Simulation summary

With optB88-vdW//rev-vdW-DF2, we obtain for the reaction 1/2 [RhCl(CO)2]2(g) → Rh(s) + 1/2 Cl2(g) + 2 CO(g) (remark: this method missed its lab check, putting depositions too far uphill) a free energy of reaction, ΔGr, at 400 °C and a partial pressure of 1 bar for each gas of 0.54 eV.
With r2SCAN meta-GGA, we obtain for the N–Si complex (N_Ge–Si_Ge) in Ge (lowest-energy configuration for each charge state) a defect relaxation volume in charge state +1 at EF = E_VBM of -27.5 Å³, a relaxation volume in charge state +1 with the Fermi level at the conduction band minimum of -20.1 Å³, a ∂E^f/∂ε_biax, (001) plane, tensile ε > 0, q = +1, EF = VBM of 161 meV/%, a lowest slope of formation energy vs. tensile strain among defect orientations, uniaxial stress along [110], charge +1, Fermi level at the valence band maximum of 73 meV/% and a max. dE_f/dε over orientations (uniaxial stress ∥ [110], tensile ε > 0, q = +1, EF = E_VBM) of 85 meV/%.
With ωB97M-V/SMD//B3LYP-D4, we obtain for the aqueous oxidation of the Ge-H bond of GeH2(GeH3)-H (a cluster model of germanium) by H2O2 with F⁻ (+3 explicit H2O, [preassociated etchant] = 1 M, one-step oxidation) (remark: this method missed its lab check; probably too high, as this functional overestimates saddles with a long O-O bond) an electronic energy of the transition state relative to the separated reactants (Ge-O forms, H-O forms, Ge-H breaks, O-O breaks and H transfer) of 132.0 kJ/mol.
Calculations on the Sc–W complex (Sc_Hf–W_Hf) in baddeleyite-type HfO2 (+2 charge state, S = 1/2, symmetry close to C1) with r²SCAN on HSE06 geometries yield a net spin magnetization summed over all Hf sites of -0.04 electrons, a net spin magnetization summed over all O sites of 1.05 electrons, a net spin magnetization summed over all Sc sites of -0.01 electrons and a net spin magnetization summed over all W sites of 0.00 electrons.
With optB88-vdW on rev-vdW-DF2 geometries, we obtain for an ordered monolayer of the phosphonic acid C11H23O3P (R-PO(OH)2 → RPO3H* + H*, R = undec-10-enyl, H* on a surface anion) on adsorbate-free rutile-type SnO2(110) (remark: not checked against measurements; sensitive to the slab's thickness; a small difference, which magnifies errors; at one density or more, not every molecule is bonded to the surface; at one density or more, protons moved, so the layer isn't quite the equation's product; at one density or more, a proton has passed between the heads, so the equation gives their average form) a differential reaction energy per molecule from 3.11 to 4.66 molecules/nm² (negative = favorable) of -2.4 eV.
With optB88-vdW//rev-vdW-DF2, we obtain for the reaction Ir(C2H4)2(Cp)* → Ir(C2H4)(Cp)* + C2H4* on Ir(111) precovered with 5.0 O per nm² (1.61 nm² of surface per periodic cell) (remark: the same calculation in rev-vdW-DF2 missed its lab check on clean surfaces' barriers; any barrier to entering the layer is left out) an ETS relative to the gas-phase reactant of 0.17 eV.
With r²SCAN on r²SCAN+rVV10 geometries, we obtain for a free-standing (211) film of 5 cation layers cut from antipolar orthorhombic (Pbca) ZrO2 (indexed on a 10.1 × 5.3 × 5.1 Å cell, at -3% biaxial strain, bare) (remark: not checked against measurements) a surface energy (mean of both faces, relative to the equally strained crystal) of 1.1 J m⁻², an energy relative to the unstrained bulk monoclinic (P21/c) phase of 415.7 meV per cation, an E_rel of the parent bulk at equal strain (ref. unstrained bulk m-phase, P21/c) of 134.2 meV per cation and a vacuum-level difference ΔE_vac between the two sides (absolute value) of 0.00 eV.
Calculations on an O atom (bonded to 3 Ga; 3.84 Å from the defect) at an O vacancy (charge 0; the missing O was bonded to 1 In and 2 Ga; nearest metals Ga at 1.5 Å, In at 1.8 Å, Ga at 2.3 Å, Ga at 3.2 Å and Ga at 3.4 Å) in indium gallium oxide (amorphous, 1 In per 5 Ga) with r2SCAN meta-GGA (remark: such values missed their lab check; a learned potential made the glass) yield a ¹⁷O quadrupolar coupling constant C_Q of 6.63 MHz and a quadrupolar asymmetry of 0.35.
With rev-vdW-DF2, we obtain for Ru(CH3C(CH2)CH3)Cl(CO)3(ads) on RuAl(110) (Al/Ru termination) (remark: a ligand is bound by another atom than usual) a closest Ru(ads)–Al(surf) contact of 2.63 Å, a shortest Ru-Ru bond length at the adsorbate/surface interface of 2.75 Å, a closest C(ads)–Ru(surf) contact of 1.97 Å, a closest C(ads)–Al(surf) contact of 2.30 Å, a closest O(ads)–Ru(surf) contact of 2.22 Å and a closest Cl(ads)–Ru(surf) contact of 2.48 Å.
Calculations on Tc incorporated on the Al sublattice in sapphire (Al2O3) (net spin moment: 3 μB for charge +1, 2 μB for charge 0) with DD-r²SCAN (remark: such values missed their lab check) yield an E(q = +1, Req of q = 0) − E(q = +1, Req of q = +1) of 1.12 eV, a Huang–Rhys factor on the q = +1 potential energy surface, starting from the q = 0 structure of 12, an effective harmonic phonon energy of the q = +1 potential energy curve in the +1/0 configuration coordinate diagram of 84 meV, an E(q = 0, Req of q = +1) − E(q = 0, Req of q = 0) of 1.12 eV, a Huang–Rhys factor on the q = 0 potential energy surface, starting from the q = +1 structure of 12 and an effective harmonic phonon energy of the q = 0 potential energy curve in the +1/0 configuration coordinate diagram of 83 meV.
Calculations on the band of the O-H stretch of hydrogen-bonded OH bonded to Si (the higher in wavenumber of 2 such; one mode per cell) at the reacting site after the step Hf-O-H* + ZnEt2 → Hf-O-ZnEt* + C2H6 (earlier: HfCl4 binds at O-H and loses Cl as HCl, then H2O replaces the grafted group's Cl with OH, releasing HCl (three times)) on SiO2(101) (α-cristobalite, 4.9 single silanols/nm²) (cell covering 1.6 square nanometres) with r²SCAN+rVV10 (remark: such values missed their lab check in r2SCAN+rVV10; the product may have lower forms) yield a harmonic frequency of 3493 cm^-1 and a harmonic frequency of the deuterated isotopologue (D replacing H) of 2549 cm^-1.
Calculations on an O atom (bonded to 4 In; 3.28 Å from the defect) at an O vacancy (charge +2; the missing O was bonded to 4 In; nearest metals In at 2.1 Å, In at 2.3 Å, In at 2.6 Å, In at 2.7 Å and In at 3.3 Å) in amorphous In2O3 with LAK on r²SCAN geometries (remark: such values missed their lab check; a learned potential made the glass) yield a ¹⁷O quadrupolar coupling constant C_Q of 1.03 MHz.
Calculations on Mo on Zn's site in zinc-blende ZnS [F-43m] (in the growth that favours it most, with chemical potentials relative to the elements of 0 eV for Mo and -0.5 eV for Zn) with r²SCAN with HSE06 band edges (remark: the defect may not keep this charge in a larger cell; not checked against measurements) yield a ΔEf(q = -3) with the Fermi energy at the VBM of 13.77 eV.
With HISS, we obtain for the N–H complex (N_O–H_i) in InGaZnO4 [P2/m] (cation-ordered structure, O site coordinated by 2 Ga + 2 Zn, average distance 2.03 Å, total magnetic moment 1 μB for q = +1 and 0 μB for q = 0, metastable configuration for q = +1) (remark: one charge is never the lowest (negative U); the pair isn't bound at some charges; the carrier changes its orbital on the way; such barriers missed their lab check, and real ones can be far lower) a classical electron-capture energy barrier from the crossing of the configuration-coordinate curves, initial charge +1 of 0.54 eV, a Marcus electron-capture barrier, q = +1 of 0.44 eV and a Marcus barrier for hole capture in charge state 0 of 0.05 eV.
Calculations on the gas-phase silylation PtCl2(CO)2 + SiHCl3 → Pt(SiCl3)Cl(CO)2 + HCl with transition-state theory with Eckart tunneling on ωB97M-V//ωB97X-D3(BJ) (remark: not checked against measurements; a lower saddle may exist) yield a log₁₀ of the second-order rate constant (cm³ molecule⁻¹ s⁻¹) in the infinite-pressure limit at 100 °C of -32.6, a log₁₀ of the second-order rate constant (cm³ molecule⁻¹ s⁻¹) in the infinite-pressure limit at 200 °C of -29.0, a log₁₀ of the second-order rate constant (cm³ molecule⁻¹ s⁻¹) in the infinite-pressure limit at 300 °C of -26.6 and a log₁₀ of the second-order rate constant (cm³ molecule⁻¹ s⁻¹) in the infinite-pressure limit at 400 °C of -24.9.
With RPBE on rescaled r²SCAN geometries, we obtain for an additional Cl atom in a-Al60Ti40 (in one cell, at the highest saddle of the easiest endless path, with nearby atoms Ti 2.26, Al 2.29, Ti 2.33, Ti 2.34 Å away, without zero-point energy) (remark: not checked against measurements; for H in metallic glasses such barriers are mostly above the measured ones; a learned potential made the glass) a per-atom activation energy of the permeation coefficient with Cl2 gas as the reference state of 1.60 eV.
With DD-PBE0 on HSE06 geometries, we obtain for the B–Mg complex (B_Al–Mg_Al) in AlN (charge +1, spin 1, about Cs symmetry, nucleus: Al with 4 N at 1.87 to 1.92 Å, 1.92 Å from the atom with the most spin) (remark: the isotropic part lacks core polarization) an isotropic component of the aluminum-27 hyperfine interaction of -12.1 MHz and a ²⁷Al dipolar hyperfine coupling b (A∥ = a_iso + 2b) of 0.61 MHz.
Calculations on the band of the rock of NH2 bonded to Si (4 modes per cell) at the reacting site after the step Mo(CO)6 → Mo(CO)5* + CO on β-Si3N4(0001) with 6.0 NH2 and 6.0 NH per nm² (1.5 nm² cell) with r²SCAN+rVV10 (remark: such values missed their lab check in r2SCAN+rVV10; the product may have lower forms) yield an intensity-weighted harmonic frequency ΣI_iω_i/ΣI_i of 870 cm^-1 and a harmonic frequency of the deuterated isotopologue (D replacing H) of 711 cm^-1.
Calculations on hydrolytic Si–O bond scission by H3O⁺ in aqueous acid for silicon oxynitride modeled as the Si(OH)3-OSi(NH2)3 cluster (plus 3 explicit H2O, etchant conc. 1 M, proceeding associatively) with PBE0-D3(BJ)/SMD//B3LYP-D4 (remark: this method missed its lab check) yield a Δ‡G at 25 °C (greatest increase from the reactants or any preceding local minimum) of 103.9 kJ/mol and a log10 of the per-bond transition state theory rate in s⁻¹ at 25 °C in 1 M etchant of -5.4.
With RPBE, we obtain for V_O near the a-HfO2/a-SiO2 interface, model 2 (0.3 Å into the amorphous HfO2 from interface 1, total charge 0, reaction: the O vacancy + H2 → 2 H on its cations) (remark: one path at one site in one model; the H2 is bound to the site; may include a change elsewhere in the stack; not checked against measurements) an EFS − E(site⁰) − E(H2, gas) of 0.24 eV.
With HSE06 ΔSCF on r²SCAN geometries, we obtain for the O atom (of those within 4 Å) whose 1s level changes most at an O vacancy holding two H (charge 0) in indium zinc oxide (amorphous, 2 In per 1 Zn) (remark: not checked against measurements; a learned potential made the glass; some sites aren't minima in HSE06; some sites include a lasting rearrangement of the glass) a mean shift in O 1s core-electron binding energy (ΔCEBE) across 8 sites, measured from the oxygen average in the defect-free film of -0.28 eV, an O 1s BE shift vs. the defect-free film's O mean (lowest of 8 sites) of -0.87 eV, an O 1s binding energy minus its mean over O atoms in the defect-free film, highest of 8 sites of 0.36 eV and a site-to-site variation (1σ) in the O 1s core-level shift across 8 sites of 0.40 eV.
Calculations on a perovskite SrZrO3 supercell of 8 formula units with 1 Zr replaced by Zn and another 2 by Nb (lowest-energy config. found, stress = 0, SG P-1, pseudocubic a ≤ b ≤ c) with r²SCAN+rVV10 (remark: not checked against measurements) yield a length of lattice vector a of 4.054 Å, a lattice constant b of 4.063 Å, a c of 4.069 Å, a V/f.u. of 67.02 Å³, a mean octahedron–anion–octahedron bond angle of 158.0 deg and a maximum deviation of the cell angles from 90° of 0.2 deg.
Calculations on one bromine atom captured by a single vacancy in Co [Fm-3m] (FM state, Br 12-fold coordinated to Co) with r²SCAN on rescaled RPBE geometries (remark: not checked against measurements; the small cell strains the interstitial, raising its energy; this functional tends to overestimate metals' moments) yield an Eb of interstitial Br to the vacancy (no ZPE, Eb > 0 for attraction) of 5.25 eV and a Br–vacancy binding energy (relative to interstitial Br, positive for attraction, including RPBE zero-point energy) of 5.28 eV.
With r²SCAN+rVV10, we obtain for a freestanding (001)-oriented antipolar Pbca Hf0.5Zr0.5O2 thin film with a thickness of 6 cation layers (Miller indices referred to a 10.0 × 5.2 × 5.1 Å cell, alternating Hf and Zr planes, 2 O each replaced by 2 F per surface per 53 Å² cell) (remark: not checked against measurements; the k-mesh can miss a band edge) an EA (bulk band edge, mean of both faces) of 3.93 eV.
With optB88-vdW//rev-vdW-DF2, we obtain for the reaction Al(C2H5)3* → Al(C2H5)2* + C2H5* on the Al/Ir termination of IrAl(110) precovered by Cl at 6.8 per nm² (1.02 nm² of surface per periodic cell) (remark: the same calculation in rev-vdW-DF2 missed its lab check on clean surfaces' barriers; any barrier to entering the layer is left out; the saddle is mainly another motion than the bond's breaking) an ETS relative to the gas-phase reactant of -1.17 eV.
Calculations on Pd incorporated on the P sublattice in MoP [P-6m2] (chemical-potential range limited by precipitation of the pure elements or by vacancies forming spontaneously, without other compounds as competing phases) with optB86b-vdW on r²SCAN geometries (remark: not checked against measurements) yield a solution energy of Pd under Mo-rich conditions, relative to bulk Pd of 1.71 eV and a solution energy of Pd under P-rich conditions, relative to bulk Pd of 3.09 eV.
With G0W0@ωB97X-D3(BJ)//ωB97X-D3(BJ), we obtain for gaseous CoCp(C4H6) (name: (butadiene)(cyclopentadienyl)cobalt) (remark: not checked against measurements) an ionization energy of occupied level 1, counted from the highest, degenerate levels grouped of 7.2 eV, an ionization energy of occupied level 2, counted from the highest, degenerate levels grouped of 7.6 eV, an ionization energy of occupied level 3, counted from the highest, degenerate levels grouped of 8.1 eV, an ionization energy of occupied level 4, counted from the highest, degenerate levels grouped of 8.6 eV, an ionization energy of occupied level 5, counted from the highest, degenerate levels grouped of 8.7 eV and an ionization energy of occupied level 6, counted from the highest, degenerate levels grouped of 9.1 eV.
Calculations on Al on Si's site next to a vacancy of O in Si2N2O [Cmc21] (in its lowest form at each charge) with HSE06 hybrid DFT (remark: not checked against measurements) yield a Fermi level above EV at which the stable charge state changes between +1 and -1, for a hydrostatic volume change of -1.5% of 2.076 eV, a Fermi level above EV at which the stable charge state changes between +1 and -1, for a hydrostatic volume change of +1.5% of 2.176 eV, a Fermi level above EV at which the stable charge state changes between +1 and -1, with -2% biaxial strain in the (001) plane of 2.070 eV, a Fermi level above EV at which the stable charge state changes between +1 and -1, with +2% biaxial strain in the (001) plane of 2.316 eV, a thermodynamic transition level ε(+1/-1) relative to the valence band maximum, uniaxial stress along [100] giving -1% strain of 2.115 eV and a thermodynamic transition level ε(+1/-1) relative to the valence band maximum, uniaxial stress along [100] giving +1% strain of 2.126 eV.
With PBEsol at r²SCAN's lattice, we obtain for the In–N complex (In_Sn–N_O) in romarchite (SnO) (charge -1, Cs symmetry, local vibrational mode: the highest of 2) (remark: its lab check passed, but had no case like this) a harmonic vibrational frequency of 560 cm^-1.
With optB88-vdW//rev-vdW-DF2, we obtain for the reaction Ni(CH2CHCH2)(Cp)* → Ni(Cp)* + CH2CHCH2* on Ni/Si-terminated NiSi(111) precovered with 2.6 H per nm² (1.16 nm² cell) (remark: the same calculation in rev-vdW-DF2 missed its lab check on clean surfaces' barriers; the barrier may be too high, as the path starts above the reactants' lowest state; the layer rearranges into a higher form than its reference, and a lower one may exist) an ETS relative to the gas-phase reactant of -0.43 eV and a ΔETS relative to the clean surface (gas-phase reference for both) of 1.13 eV.
With HSE06 hybrid DFT, we obtain for the Cl–Mg complex (Cl_O–Mg_Ga) in monoclinic Ga2O3 (charge +1, spin 1/2, on the O site with 3 Ga at a mean 1.91 Å and the Ga site with 6 O at a mean 2.00 Å, about C1 symmetry, nucleus: O with 3 Ga at 1.85 to 1.93 Å, 2.74 Å from the atom with the most spin) a p contribution to the site's PAW-sphere spin magnetisation of 0.029 electrons.
Calculations on Ru diffusion along the Rh(111)/Ti-terminated TiN(111) coincidence interface (16:13 coincidence cell, rotation angle 13.9°, TiN strained by -0.4% and -0.4%) with r2SCAN meta-GGA (remark: this method missed its lab check; an idealized interface) yield a substitutional ruthenium energy relative to the most stable ruthenium state there of 0.00 eV.